With r²SCAN, we obtain for an In atom (bonded to 5 O; to 6 O without the defect; 2.35 Å from the defect) at an O vacancy (charge +2; the missing O was bonded to 2 In, 1 Ga and 1 Zn; nearest metals In at 2.3 Å, In at 2.5 Å, Ga at 2.5 Å, Zn at 2.5 Å and In at 3.3 Å) in amorphous phase of In-Ga-Zn-O with 1:2:1 cation stoichiometry (remark: not checked against measurements; a learned potential made the glass; without the cell's charged background, about 0.2 eV higher per unit of positive charge; with the core hole its sign may differ) a ΔE_B(In 1s, initial state) with respect to the pristine-film In average of 0.43 eV and an initial-state chemical shift of the In 1s XPS binding energy from the same atom's defect-free value of 0.74 eV.
Calculations on antimony as a solute on the (100) face of Cu (Fm3̄m) ((9 1̄ 1) vicinal without reconstruction, 11.4 Å wide terraces separated by steps running along [011], Sb–Sb spacing 7.6 Å parallel to the steps) with RPBE on rescaled PBEsol geometries (remark: the same calculation in r2SCAN+rVV10 missed its lab check) yield a step-edge binding energy E_b (most favourable terrace site to most favourable step site, positive for attraction to the step) of 0.20 eV, a ΔE_step per unit step length (Sb, terrace → step) of -26 meV/Å, a dilute-limit Boltzmann estimate of log10(best step site occupancy/best terrace site occupancy) at 25 °C of 3.5, a dilute-limit Boltzmann estimate of log10(best step site occupancy/best terrace site occupancy) at 200 °C of 2.2 and a dilute-limit Boltzmann estimate of log10(best step site occupancy/best terrace site occupancy) at 400 °C of 1.5.
Calculations on Pd_Ti in antiferrodistortive TiSrO₃ (charge -2, spin 1, about Ci symmetry, nucleus: Ti with 6 O at 1.80 to 2.02 Å, 3.89 Å from the atom with the most spin, mean of 2 alike) with HSE (remark: some of the distortion may be the host's own) yield a net spin within the atom's Voronoi cell of 0.026 electrons, a net s-electron spin within the atom's projector augmented-wave sphere of 0.002 electrons, a local p-channel spin population (PAW-sphere projection) of 0.003 electrons and a d-orbital spin population in the atom's PAW sphere of 0.027 electrons.
With r²SCAN, we obtain for the V_P–As_P pair in zinc-blende GaP (ground-state configuration along the migration path) (remark: not checked against measurements) a ΔV_rel (q = +1, E_F = E_V) of -1.7 Å³ and a relaxation volume in charge state +1 with the Fermi level at the conduction band minimum of -4.8 Å³.
Calculations on the reaction H2S(g) → S(surface) + H2(g) on (112̄0) face of 4H-SiC, initially bare, after uptake of 3.7 S per square nanometre (surface area of 1.07 nm² per cell) with rev-vdW-DF2//r2SCAN+rVV10 (remark: r2SCAN+rVV10 missed its lab check on metals) yield a ΔE_r averaged over coverage from 0 to this value of -1.64 eV.
Calculations on the ligand transfer Cl* + Zn(C2H5)2 → C2H5* + ZnCl(C2H5), which hands C2H5 to a top Mg atom (originally bonded to 5 Cl) on MgCl2(10-14) (1.56 nm² cell) with ωB97M-V//r2SCAN+rVV10 (remark: not checked against measurements) yield an adsorption energy before reaction (negative if bound) of -0.74 eV, an energy of the adsorbed product state with respect to the separated reactants of 0.48 eV and a reaction energy with the surface in its lowest-energy configuration found, separated reactants to separated products of 1.01 eV.
With r²SCAN, we obtain for an O atom (bonded to 4 In; 3.33 Å from the defect) at an O vacancy holding two H (charge +2; as one H on metal and a hydroxyl; the missing O was bonded to 3 In and 1 Ga; nearest metals Ga at 1.8 Å, In at 2.2 Å, In at 2.5 Å, In at 2.8 Å and In at 3.6 Å) in amorphous phase of In-Ga-Zn-O with 10:1:1 cation stoichiometry (remark: not checked against measurements; a learned potential made the glass; includes a lasting rearrangement of the glass; without the cell's charged background, about 0.2 eV higher per unit of positive charge; with the core hole its sign may differ) a ΔE_B(O 1s, initial state) with respect to the pristine-film O average of -0.05 eV and an initial-state chemical shift of the O 1s XPS binding energy from the same atom's defect-free value of 0.20 eV.
With r²SCAN, we obtain for one additional Ir atom in an amorphous SiOₓ network with x = 1.5 (q = 0, ensemble mean over amorphous models, lowest-energy site in each) (remark: the glass is a bond-switching model) a total magnetisation of 1 μB.
With r²SCAN, we obtain for H interstitial in amorphous In-W-O (In:W = 14:1) (156-atom supercell, sample 6) (remark: a learned potential made the glass; not checked against measurements; the RPA puts such levels lower in energy; the trap may ionise in a larger cell) an E_C − ε(+1/-1) with each charge state at its lowest-energy site of -1.16 eV.
With ωB97X-D3(BJ), we obtain for gaseous CrO2(OEt)2⁻ (doublet, anion of: diethoxodioxochromium) a Hirshfeld atomic charge of Cr of 0.66 e, a Hirshfeld partial charge of each terminal O ligand at the Cr center of -0.46 e, a least positive Hirshfeld charge on one ethoxo ligand of -0.38 e, a most positive Hirshfeld charge on one ethoxo ligand of -0.35 e, a Hirshfeld spin population on the Cr atom of 0.97 and a Hirshfeld spin on each terminal O bound directly to the central Cr of -0.03.
Calculations on one adsorbed Au atom on an Hf(0001) substrate with transition-state theory on RPBE with PBEsol's prefactor (remark: the same calculation in r2SCAN+rVV10 missed its lab check on barriers; the slab's magnetism may be an artefact) yield a surface-diffusion hop rate per path, lowest-barrier direction, 25 °C of 4.2e+08 s⁻¹, a surface-diffusion hop rate per path, lowest-barrier direction, 100 °C of 2.1e+09 s⁻¹, a surface-diffusion hop rate per path, lowest-barrier direction, 250 °C of 1.4e+10 s⁻¹ and a surface-diffusion hop rate per path, lowest-barrier direction, 400 °C of 3.8e+10 s⁻¹.
With DD-r2SCAN, we obtain for the Hᵢ–Ta_Hf pair in ZrHfO₄ (Pc) (ordered phase of the alloy, minimum-energy defect configuration at each q) (remark: not checked against measurements) a ΔV_rel (q = -1, E_F = E_V) of 1.9 Å³ and a relaxation volume in charge state -1 with the Fermi level at the conduction band minimum of -0.2 Å³.